Computed values

crystal	functional	remark	work of separation [J/m²]
Fm3̄m Al(100)/P2₁/c NdCuS₂(011) interface	r2SCAN+rVV10	this method failed a lab check: work of separation	1.05